Relaxed structures from a DFT study of Si on B's site next to a vacancy of B in BN (F-43m)

They can include metastable forms and reference structures, such as a clean host or a free molecule. Learned potentials proposed many of the starting structures, and made any amorphous part.

A periodic cell (B126N128Si, net moment 2 μB), relaxed in HSE06:
255
Lattice="-7.1926 7.1926 7.1926 7.1926 -7.1926 7.1926 7.1926 7.1926 -7.1926" pbc="T T T"
Si 7.224 7.13 -7.13
N 6.225 8.151 -6.221
B 5.352 7.181 -5.35
N 8.189 4.402 -4.402
N 6.196 6.352 -4.421
B 7.183 3.598 -3.598
B 5.388 5.395 -3.601
B 7.188 7.173 -3.613
B 5.386 8.993 -3.585
N 4.498 2.7 -2.7
N 8.095 2.689 -2.689
N 6.292 4.497 -2.699
N 4.476 6.295 -2.682
N 8.091 6.291 -2.703
B 3.609 1.803 -1.803
B 7.192 1.797 -1.797
B 10.785 1.799 -1.799
B 1.801 3.604 -1.8
B 5.397 3.6 -1.801
B 8.992 3.596 -1.796
B 3.591 5.397 -1.793
B 7.192 5.394 -1.805
B 1.793 7.195 -1.792
B 5.389 7.193 -1.797
B 3.593 8.992 -1.793
B 1.799 10.79 -1.793
N 4.506 0.904 -0.904
N 8.091 0.898 -0.898
N 11.684 0.897 -0.897
N 2.713 2.712 -0.902
N 6.296 2.7 -0.901
N 9.889 2.697 -0.897
N 0.899 4.495 -0.897
N 4.499 4.5 -0.899
N 8.092 4.496 -0.901
N 2.692 6.294 -0.893
N 6.293 6.294 -0.901
N 0.896 8.094 -0.895
N 4.493 8.092 -0.896
N 2.698 9.89 -0.896
N 0.901 11.69 -0.893
B 3.611 0.005 -0.005
B 7.193 0 0
B 10.779 -0.004 0.004
B 1.837 1.825 0.002
B 5.4 1.802 -0.002
B 8.988 1.798 0
B 12.557 1.823 0.005
B 0.001 3.6 0.003
B 3.608 3.605 0
B 7.194 3.598 -0.002
B 1.797 5.397 0.003
B 5.397 5.397 -0.002
B -0.001 7.196 0.003
B 3.594 7.194 0.001
B 7.192 7.19 -0.003
B 1.796 8.995 0.002
B -0.005 10.806 0.019
N 1.076 -0.937 0.937
N 4.503 -0.899 0.899
N 8.09 -0.899 0.899
N 11.671 -0.901 0.901
N 2.729 0.919 0.899
N 6.296 0.9 0.898
N 9.884 0.9 0.9
N 0.901 2.699 0.902
N 4.506 2.705 0.898
N 8.091 2.698 0.898
N 11.673 2.71 0.902
N -0.899 4.496 0.901
N 2.699 4.497 0.9
N 6.296 4.498 0.898
N 0.898 6.295 0.9
N 4.496 6.294 0.899
N 8.091 6.292 0.898
N -0.899 8.094 0.899
N 2.697 8.093 0.9
N 6.295 8.088 0.899
N 0.899 9.896 0.902
B 3.61 -1.803 1.803
B 7.192 -1.797 1.797
B 10.779 -1.804 1.804
B 1.841 -0.021 1.809
B 5.398 0 1.798
B 8.987 0 1.801
B 0.002 1.822 1.836
B 3.611 1.805 1.797
B 7.193 1.797 1.797
B 10.773 1.804 1.804
B -1.801 3.603 1.803
B 1.802 3.599 1.802
B 5.399 3.598 1.796
B 8.988 3.599 1.798
B 0.001 5.397 1.799
B 3.596 5.396 1.797
B 7.194 5.394 1.796
B -1.796 7.195 1.796
B 1.796 7.195 1.797
B 5.396 7.191 1.796
B -0.001 8.998 1.799
B 3.602 8.987 1.796
B 1.807 10.789 1.788
N 4.505 -2.702 2.702
N 8.09 -2.695 2.695
N 11.676 -2.7 2.7
N 2.73 -0.901 2.717
N 6.296 -0.899 2.698
N 9.882 -0.899 2.701
N 0.901 0.894 2.695
N 4.503 0.901 2.699
N 8.09 0.9 2.699
N 11.655 0.912 2.716
N -0.902 2.71 2.713
N 2.699 2.697 2.697
N 6.296 2.695 2.694
N 9.882 2.702 2.7
N -2.698 4.498 2.698
N 0.899 4.497 2.697
N 4.495 4.495 2.695
N 8.091 4.495 2.696
N -0.897 6.294 2.695
N 2.694 6.294 2.694
N 6.294 6.292 2.697
N 0.9 8.094 2.697
N 4.497 8.089 2.697
N -0.901 9.892 2.696
N 2.71 9.88 2.701
B 3.603 -3.598 3.598
B 7.193 -3.59 3.59
B 10.787 -3.595 3.595
B 1.807 -1.788 3.597
B 5.399 -1.798 3.599
B 8.987 -1.797 3.598
B 3.61 -0.002 3.603
B 7.192 0 3.598
B 10.773 0.002 3.611
B 1.799 1.793 3.595
B 5.397 1.796 3.595
B 8.986 1.8 3.601
B -3.599 3.598 3.599
B 0 3.602 3.604
B 3.594 3.594 3.595
B 7.192 3.588 3.59
B -1.794 5.397 3.594
B 1.795 5.395 3.594
B 5.391 5.39 3.589
B -3.585 7.193 3.587
B 0.001 7.195 3.594
B 3.589 7.191 3.589
B 7.194 7.19 3.593
B -1.795 8.994 3.592
B 1.799 8.989 3.597
N 4.499 -4.498 4.498
N 8.093 -4.483 4.483
N 2.71 -2.701 4.506
N 6.296 -2.697 4.498
N 9.887 -2.695 4.497
N 4.505 -0.899 4.502
N 8.089 -0.899 4.499
N -0.905 0.904 4.501
N 2.698 0.896 4.495
N 6.295 0.899 4.497
N 9.88 0.902 4.504
N -2.701 2.701 4.5
N 0.898 2.695 4.495
N 4.492 2.692 4.492
N 8.09 2.698 4.497
N -4.493 4.496 4.495
N -0.897 4.498 4.498
N 2.69 4.493 4.49
N 6.291 4.48 4.483
N -2.687 6.294 4.487
N 0.899 6.295 4.494
N 4.481 6.291 4.483
N -4.48 8.094 4.48
N -0.896 8.093 4.493
N 2.697 8.09 4.496
N 6.293 8.089 4.495
B 7.196 -5.369 5.369
B 5.394 -3.593 5.395
B 3.602 -1.796 5.398
B 7.193 -1.797 5.397
B 1.796 -0.002 5.39
B 5.397 0 5.398
B -0.002 1.796 5.394
B 3.593 1.793 5.393
B 7.191 1.799 5.397
B -1.796 3.597 5.397
B 1.793 3.592 5.393
B 5.386 3.585 5.392
B -3.582 5.396 5.387
B 0 5.396 5.395
B 3.581 5.388 5.389
B 7.194 5.357 5.37
B -5.356 7.19 5.368
B -1.792 7.195 5.391
B 1.795 7.192 5.394
B 5.365 7.188 5.369
N 8.148 -6.232 6.232
N 6.224 6.221 6.235
N 6.293 -4.495 6.296
N 4.497 -2.697 6.297
N 2.697 -0.9 6.292
N 6.295 -0.899 6.297
N 0.896 0.895 6.291
N 4.493 0.896 6.293
N -0.898 2.696 6.294
N 2.687 2.689 6.291
N 6.288 2.692 6.289
N -2.689 4.494 6.292
N 0.897 4.494 6.293
N 4.462 4.477 6.281
N -4.463 6.293 6.274
N -0.896 6.295 6.293
N 2.692 6.292 6.292
B 3.589 -3.589 7.194
B 1.796 -1.797 7.19
B 5.396 -1.796 7.195
B 3.594 -0.001 7.191
B -1.795 1.795 7.193
B 1.793 1.792 7.191
B 5.389 1.797 7.193
B -3.583 3.589 7.195
B -0.001 3.595 7.192
B 3.58 3.582 7.191
B 5.352 5.35 7.204
B -5.352 5.384 7.213
B -1.795 5.394 7.192
B 1.794 5.392 7.193
N 6.196 4.421 8.034
N 2.694 -2.694 8.091
N 4.496 -0.899 8.091
N 2.692 0.893 8.091
N -2.688 2.69 8.092
N 0.897 2.694 8.091
N 4.476 2.682 8.09
N -4.463 4.476 8.093
N -0.897 4.494 8.092
N 2.689 4.492 8.091
B 3.596 -1.797 8.99
B 1.797 -0.003 8.989
B 0 1.795 8.989
B 3.591 1.793 8.988
B -1.794 3.593 8.991
B 1.795 3.595 8.99
B 5.388 3.601 8.99
N 2.699 -0.9 9.888
N 0.899 0.897 9.89
N 4.499 0.899 9.885
N -0.897 2.695 9.89
N 2.694 2.696 9.888
B 1.802 -1.802 10.786
B -1.799 1.798 10.786
B 1.801 1.8 10.781
N 0.901 -0.902 11.687

A periodic cell (B126N128Si, charge -1, net moment 1 μB), relaxed in HSE06:
255
Lattice="-7.1926 7.1926 7.1926 7.1926 -7.1926 7.1926 7.1926 7.1926 -7.1926" pbc="T T T"
B 7.203 5.394 -5.377
B 5.433 7.214 -5.414
N 4.498 4.496 -4.495
N 8.099 4.487 -4.486
N 6.3 6.271 -4.471
N 4.497 8.094 -4.496
B 3.602 3.603 -3.599
B 7.192 3.595 -3.591
B 5.403 5.394 -3.593
B 3.605 7.198 -3.603
N 4.497 2.699 -2.697
N 8.085 2.697 -2.697
N 11.686 2.697 -2.696
N 2.71 4.508 -2.702
N 6.294 4.491 -2.69
N 4.5 6.298 -2.697
N 2.699 8.095 -2.698
B 3.596 1.804 -1.796
B 7.19 1.798 -1.798
B 10.75 1.814 -1.777
B 1.81 3.615 -1.803
B 5.395 3.597 -1.796
B 8.98 3.604 -1.795
B 3.602 5.403 -1.802
B 7.191 5.397 -1.796
B 1.802 7.196 -1.801
B 5.396 7.196 -1.803
B 3.599 8.992 -1.801
B 1.804 10.785 -1.794
N 0.907 0.908 -0.891
N 4.496 0.9 -0.898
N 8.085 0.9 -0.899
N 11.496 0.94 -0.859
N 2.704 2.703 -0.9
N 6.292 2.698 -0.897
N 9.857 2.72 -0.897
N 0.924 4.52 -0.905
N 4.498 4.499 -0.899
N 8.083 4.502 -0.896
N 2.705 6.303 -0.901
N 6.292 6.297 -0.898
N 0.899 8.093 -0.9
N 4.497 8.094 -0.9
N 2.7 9.887 -0.899
N 0.913 11.676 -0.894
B 3.596 0.003 0.005
B 7.19 0.001 0
B 10.75 0.021 0.015
B 1.794 1.804 0.005
B 5.393 1.799 0
B 8.981 1.805 0.006
B 3.595 3.598 -0.002
B 7.189 3.6 0.002
B 1.801 5.398 -0.009
B 5.393 5.398 -0.001
B 3.597 7.196 -0.003
B 1.798 8.99 0
B 0.002 10.785 0.007
B 0.021 0.028 0.081
N 0.938 -0.921 0.923
N 4.497 -0.898 0.901
N 8.085 -0.898 0.899
N 11.686 -0.898 0.898
N 2.704 0.899 0.905
N 6.292 0.902 0.899
N 9.857 0.901 0.922
N 0.901 2.693 0.895
N 4.496 2.696 0.898
N 8.082 2.703 0.905
N 2.697 4.496 0.896
N 6.291 4.499 0.9
N 0.895 6.294 0.894
N 4.494 6.296 0.899
N 2.695 8.093 0.897
N 0.9 9.887 0.901
N -0.896 11.674 0.917
N -0.826 0.827 0.98
N 11.582 2.793 0.994
B 3.602 -1.8 1.805
B 7.192 -1.793 1.796
B 10.794 -1.79 1.795
B 1.81 -0.004 1.816
B 5.395 0.003 1.799
B 8.98 0.004 1.805
B -0.018 1.765 1.773
B 3.595 1.796 1.799
B 7.189 1.8 1.801
B 10.786 1.785 1.8
B -1.784 3.589 1.79
B 1.787 3.586 1.787
B 5.391 3.592 1.793
B 8.986 3.6 1.802
B -0.006 5.386 1.788
B 3.589 5.391 1.79
B 7.192 5.397 1.797
B 1.786 7.191 1.788
B 5.392 7.196 1.796
B -0.005 8.989 1.797
B 3.593 8.994 1.796
B -1.797 10.785 1.807
B 1.802 10.787 1.803
N 4.498 -2.696 2.698
N 8.099 -2.687 2.689
N 2.71 -0.904 2.709
N 6.293 -0.891 2.692
N 9.891 -0.894 2.696
N 0.924 0.894 2.721
N 4.498 0.9 2.7
N 8.083 0.902 2.704
N -0.901 2.693 2.695
N 2.697 2.694 2.697
N 6.291 2.699 2.7
N 9.877 2.703 2.709
N -2.702 4.504 2.705
N 0.893 4.49 2.692
N 4.493 4.485 2.687
N 8.088 4.5 2.702
N -0.903 6.292 2.695
N 2.681 6.29 2.683
N 6.293 6.298 2.697
N -2.698 8.092 2.698
N 0.888 8.091 2.689
N 4.492 8.094 2.694
N -0.901 9.886 2.701
N 2.696 9.888 2.697
B 3.602 -3.599 3.604
B 7.203 -3.578 3.595
B 1.805 -1.801 3.604
B 5.403 -1.794 3.595
B 8.997 -1.79 3.593
B 0.008 -0.004 3.596
B 3.602 -0.003 3.604
B 7.191 0.003 3.598
B -1.797 1.798 3.585
B 1.801 1.789 3.599
B 5.393 1.797 3.599
B 8.987 1.798 3.601
B -3.598 3.599 3.599
B -0.006 3.586 3.587
B 3.589 3.588 3.592
B 7.192 3.596 3.599
B -1.8 5.396 3.597
B 1.784 5.387 3.588
B 5.389 5.375 3.576
B -3.597 7.197 3.6
B -0.007 7.19 3.592
B 3.561 7.195 3.573
B -1.799 8.991 3.598
B 1.785 8.989 3.589
N 4.444 6.241 4.443
N 8.131 -4.471 4.473
N 2.699 -2.698 4.5
N 6.3 -2.673 4.473
N 0.904 -0.903 4.504
N 4.5 -0.899 4.499
N 8.097 -0.89 4.491
N -0.898 0.899 4.495
N 2.705 0.898 4.504
N 6.292 0.901 4.499
N -2.699 2.699 4.496
N 0.895 2.692 4.496
N 4.494 2.697 4.497
N 8.089 2.698 4.499
N -4.497 4.498 4.499
N -0.903 4.493 4.494
N 2.681 4.481 4.491
N 6.293 4.496 4.499
N -2.699 6.296 4.497
N 0.888 6.288 4.49
N -4.492 8.096 4.496
N -0.902 8.091 4.496
N 2.664 8.092 4.474
B 7.214 -5.313 5.422
B 5.433 -3.615 5.415
B 3.605 -1.805 5.399
B 7.2 -1.798 5.39
B 1.802 -0.002 5.397
B 5.396 -0.004 5.398
B -0.003 1.795 5.39
B 3.597 1.795 5.398
B 7.191 1.798 5.397
B -1.801 3.596 5.392
B 1.786 3.587 5.392
B 5.392 3.595 5.398
B -3.597 5.398 5.398
B -0.007 5.39 5.391
B 3.561 5.372 5.397
B 7.218 5.375 5.406
B -5.397 7.207 5.408
B -1.8 7.194 5.396
B 1.786 7.188 5.389
Si 5.376 7.278 5.479
N 6.367 -4.414 6.221
N 4.497 -2.698 6.295
N 2.699 -0.899 6.296
N 6.294 -0.899 6.293
N 0.899 0.899 6.294
N 4.497 0.899 6.296
N -0.902 2.696 6.293
N 2.695 2.696 6.294
N 6.293 2.698 6.296
N -2.698 4.496 6.294
N 0.888 4.488 6.292
N 4.492 4.492 6.295
N -4.492 6.295 6.297
N -0.902 6.294 6.292
N 2.664 6.273 6.294
N 6.361 6.231 6.371
B 3.594 -3.594 7.179
B 7.174 -3.621 7.159
B 1.794 -1.793 7.192
B 5.395 -1.809 7.192
B -0.001 0.003 7.192
B 3.598 -0.002 7.193
B 7.19 -0.004 7.189
B -1.799 1.8 7.191
B 1.798 1.798 7.191
B 5.394 1.797 7.194
B -3.593 3.595 7.194
B -0.005 3.595 7.19
B 3.592 3.595 7.195
B -5.381 5.392 7.207
B -1.799 5.397 7.192
B 1.785 5.388 7.19
B 5.393 5.374 7.231
N 2.685 -2.685 8.097
N 6.291 -2.699 8.087
N 0.897 -0.895 8.092
N 4.494 -0.898 8.093
N -0.9 0.902 8.092
N 2.7 0.9 8.089
N 6.291 0.899 8.09
N -2.696 2.697 8.091
N 0.9 2.7 8.089
N 4.496 2.697 8.091
N -4.485 4.488 8.096
N -0.901 4.5 8.088
N 2.696 4.496 8.089
B 3.595 -1.795 8.993
B 1.804 0.005 8.986
B 5.392 -0.002 8.99
B 0.002 1.806 8.986
B 3.599 1.8 8.989
B -1.797 3.605 8.987
B 1.802 3.602 8.988
N 2.696 -0.895 9.892
N 0.913 0.905 9.877
N -0.895 2.715 9.875
N 2.707 2.702 9.882
B 1.799 -1.794 10.792
B 0.026 0.012 10.769
B -1.799 1.837 10.768
B 1.811 1.813 10.786
N -0.832 0.977 11.625
N 0.9 -0.894 11.693

A periodic cell (B126N128Si, charge -2), relaxed in HSE06:
255
Lattice="-7.1926 7.1926 7.1926 7.1926 -7.1926 7.1926 7.1926 7.1926 -7.1926" pbc="T T T"
N 6.3 8.081 -6.285
B 5.401 7.187 -5.387
N 4.494 4.498 -4.491
N 6.295 6.288 -4.492
N 4.498 8.082 -4.486
B 3.595 3.599 -3.592
B 10.749 3.622 -3.569
B 5.401 5.392 -3.592
B 9.016 5.354 -3.569
B 3.601 7.189 -3.594
B 5.4 8.98 -3.588
N 9.811 4.417 -2.783
N 4.494 2.697 -2.697
N 11.682 2.701 -2.69
N 2.698 4.496 -2.695
N 6.293 4.493 -2.699
N 4.496 6.291 -2.694
N 8.095 6.288 -2.69
N 2.697 8.09 -2.698
N 6.294 8.087 -2.69
N 4.495 9.886 -2.694
B 10.789 1.818 -1.797
B 1.801 3.588 -1.795
B 5.401 3.599 -1.802
B 9.026 3.632 -1.836
B 3.598 5.394 -1.798
B 7.212 5.395 -1.797
B 5.4 7.189 -1.794
B 3.597 8.989 -1.797
B 1.803 10.795 -1.8
N 11.69 0.898 -0.896
N 2.701 2.694 -0.9
N 6.296 2.701 -0.905
N 9.898 2.702 -0.905
N 0.914 4.477 -0.894
N 4.496 4.498 -0.902
N 8.096 4.504 -0.905
N 2.697 6.29 -0.9
N 6.292 6.296 -0.896
N 4.493 8.089 -0.899
N 2.695 9.887 -0.901
B 3.598 -0.001 0
B 10.794 0.006 -0.002
B 1.802 1.791 0.003
B 5.401 1.806 -0.01
B 9.006 1.816 -0.016
B 0 3.577 0.013
B 3.6 3.598 -0.005
B 7.21 3.612 -0.016
B 1.802 5.387 0.003
B 5.4 5.4 -0.002
B 0.02 7.18 0.026
B 3.595 7.19 -0.001
B 1.797 8.987 0
B 5.389 8.992 0.003
B 3.592 10.787 0.001
B 1.796 12.583 0.001
B 0.001 14.38 0.003
N 11.689 -0.901 0.9
N 2.699 0.898 0.893
N 6.302 0.908 0.885
N 9.897 0.9 0.895
N 0.909 2.686 0.909
N 4.498 2.707 0.887
N 8.1 2.706 0.89
N 11.696 2.672 0.926
N -0.87 4.471 0.946
N 2.7 4.493 0.901
N 6.294 4.503 0.895
N 0.912 6.286 0.914
N 4.493 6.295 0.9
N 8.066 6.302 0.926
N 2.695 8.082 0.892
N 6.282 8.098 0.907
N 0.89 9.881 0.89
N 4.49 9.884 0.892
N 2.691 11.682 0.89
N 0.893 13.481 0.892
B 10.79 -1.797 1.799
B 1.796 -0.014 1.797
B 5.401 0.006 1.785
B 9.002 0.005 1.784
B 0.006 1.786 1.809
B 3.601 1.804 1.785
B 7.203 1.809 1.78
B 10.801 1.796 1.799
B -1.793 3.576 1.81
B 1.802 3.59 1.804
B 5.399 3.608 1.784
B 9.004 3.61 1.783
B 0.005 5.379 1.814
B 3.597 5.396 1.799
B 7.19 5.407 1.799
B 1.801 7.189 1.803
B 5.389 7.199 1.805
B -0.006 8.986 1.798
B 3.585 8.988 1.797
B -1.803 10.792 1.803
B 1.79 10.781 1.801
B -0.003 12.576 1.797
N 8.091 -2.693 2.697
N 2.679 -0.906 2.667
N 6.318 -0.896 2.661
N 9.892 -0.899 2.696
N 0.903 0.891 2.702
N 4.498 0.924 2.661
N 8.108 0.905 2.68
N -0.892 2.683 2.713
N 2.701 2.697 2.697
N 6.299 2.713 2.68
N 9.894 2.698 2.697
N -2.696 4.489 2.705
N 0.909 4.49 2.71
N 4.495 4.498 2.696
N 8.092 4.5 2.697
N -0.901 6.287 2.702
N 2.7 6.293 2.701
N 6.283 6.296 2.707
N 0.892 8.082 2.692
N 4.49 8.093 2.701
N -0.909 9.883 2.692
N 2.687 9.863 2.671
N 0.872 11.679 2.67
B 7.179 -3.591 3.604
B 5.364 -1.813 3.561
B 8.991 -1.8 3.593
B 0.015 -0.015 3.611
B 3.581 -0.031 3.561
B 7.214 -0.001 3.56
B 1.803 1.785 3.604
B 5.394 1.82 3.56
B 9 1.804 3.588
B -3.594 3.595 3.595
B 0.004 3.588 3.604
B 3.594 3.597 3.593
B 7.198 3.606 3.588
B -1.801 5.389 3.596
B 1.801 5.393 3.601
B 5.39 5.399 3.598
B -0.005 7.189 3.594
B 3.594 7.2 3.601
B 7.182 7.199 3.605
B -1.802 8.986 3.594
B 1.791 8.994 3.592
B 0.003 10.782 3.592
N 4.478 -0.916 4.3
N 6.351 0.957 4.447
N 8.09 -4.495 4.501
N 6.292 -2.695 4.495
N 8.095 -0.9 4.492
N 2.699 0.898 4.495
N 0.899 2.696 4.501
N 4.494 2.701 4.492
N 8.104 2.71 4.493
N -4.494 4.497 4.497
N -0.899 4.493 4.498
N 2.698 4.496 4.498
N 6.292 4.496 4.495
N -2.7 6.291 4.496
N 0.899 6.293 4.495
N 4.493 6.294 4.498
N 8.088 6.294 4.499
N -4.498 8.092 4.498
N -0.907 8.084 4.493
N 2.695 8.091 4.494
N 6.288 8.093 4.502
N 0.875 9.866 4.487
B 7.191 -5.397 5.406
B 5.362 -3.57 5.433
B 7.21 -1.837 5.394
Si 5.312 -0.082 5.382
B 1.824 -0.032 5.433
B 8.992 -0.003 5.392
B -0.003 1.797 5.406
B 3.557 1.816 5.394
B 7.214 1.82 5.388
B -1.801 3.596 5.397
B 1.789 3.6 5.397
B 5.391 3.598 5.392
B -3.597 5.394 5.395
B -0.002 5.396 5.394
B 3.595 5.397 5.394
B 7.19 5.396 5.395
B -5.395 7.19 5.397
B -1.8 7.191 5.391
B 1.8 7.2 5.391
B 5.391 7.199 5.399
B -3.595 8.989 5.394
B 0.001 8.992 5.383
N 6.318 -4.521 6.304
N 0.874 0.924 6.304
N 8.092 0.895 6.292
N -0.908 2.703 6.295
N 2.678 2.712 6.298
N 6.289 2.698 6.292
N -2.7 4.496 6.292
N 0.895 4.5 6.293
N 4.491 4.495 6.292
N 8.089 4.494 6.291
N -4.495 6.291 6.292
N -0.899 6.295 6.29
N 2.699 6.294 6.291
N 6.291 6.292 6.293
N -6.288 8.083 6.295
N -2.696 8.092 6.29
N 0.902 8.094 6.288
N 4.583 -2.771 6.382
N 6.361 -0.975 6.365
N 2.623 -0.811 6.382
N 4.42 0.967 6.365
B 5.4 -5.394 7.202
B 3.629 -3.564 7.163
B 5.371 -1.881 7.219
B 1.83 -1.765 7.163
B 0 0.006 7.202
B 3.513 -0.023 7.219
B 1.778 1.799 7.206
B 5.381 1.818 7.219
B -0.008 3.6 7.196
B 3.588 3.6 7.196
B 7.189 3.595 7.193
B -1.799 5.397 7.192
B 1.8 5.399 7.188
B 5.392 5.393 7.192
B 0.007 7.2 7.183
N 2.703 -2.691 8.094
N 4.488 -0.906 8.106
N 2.672 0.928 8.139
N 6.286 0.892 8.092
N 0.887 2.708 8.101
N 4.488 2.711 8.107
N -0.901 4.497 8.086
N 2.695 4.499 8.093
N 6.284 4.493 8.085
N -2.696 6.295 8.083
N 0.909 6.296 8.08
B 3.591 -1.803 8.985
B 1.778 0.006 9.003
B 5.38 -0.014 8.99
B -0.013 1.805 9.002
B 3.58 1.804 9.007
B -1.813 3.595 8.989
B 1.791 3.601 8.997
B -3.604 5.388 8.99
B 0.005 5.4 8.978
N 2.69 -0.897 9.898
N 0.885 0.906 9.906
N 4.489 0.898 9.894
N -0.908 2.702 9.895
N 2.692 2.708 9.903
N -2.704 4.477 9.86
B 1.797 -1.795 10.787
B 3.59 -0.003 10.788
B -1.814 1.814 10.804
B 1.789 1.802 10.797
